PBEsol predicts that TiBi2AlO6 (R3) has a B$_0$ of 127 GPa.
r2SCAN predicts that GaAl$_3$P$_3$Sb (No. 160) has a B$_0$ of 78 GPa.
r2SCAN gives Sc$_2$FeGe$_4$Sn$_2$ (No. 139) a B$_0$ of 81 GPa.
MACE-MPA-0 (machine-learned potential) predicts that In$_2$BP$_2$As (No. 8) has a B$_0$ of 68 GPa.
PET-MAD-S 1.6 (machine-learned potential) predicts that FrCs2Ag3Sb2 (R-3m) has a B$_0$ of 17 GPa.
PBEsol gives FrKGaAgCl$_6$ (No. 216) a B$_0$ of 35 GPa.
PET-MAD-S 1.6 (machine-learned potential) gives Rb$_2$SeBr$_6$ (No. 225) (on the lattice of Rb2SeCl6) a B$_0$ of 36 GPa.
r2SCAN gives MnP-type PdGe (Pnma) a B$_0$ of 137 GPa.
SevenNet-l3i5 (machine-learned potential) gives Ti5Mo4Fe (P4/mmm) a B$_0$ of 205 GPa.
PBEsol gives OsPt$_6$Ni (No. 123) a B$_0$ of 294 GPa.
SevenNet-l3i5+D3(BJ) (machine-learned potential) gives Sr$_4$PSbICl (No. 1) a B$_0$ of 28 GPa.
r2SCAN gives TiPtPb (F-43m) (on the lattice of HfPtPb) a B$_0$ of 99 GPa.
SevenNet-0 (machine-learned potential) predicts that Co4Pd5 (I4/mmm) has a B$_0$ of 155 GPa.
PET-OMat-S (machine-learned potential) predicts that ZrNiGe$_4$ (No. 123) has a B$_0$ of 98 GPa.
When InAs (rock-salt, Fm-3m) is measured, the bulk modulus is 40.6 GPa (high-pressure phase, extrapolated to zero pressure, EDXD). r2SCAN gives rock-salt indium(III) arsenide (No. 225) (at 1 GPa) a B$_0$ of 77 GPa.
MACE-MPA-0 (machine-learned potential) gives Mn$_2$InAl (No. 123) a B$_0$ of 110 GPa.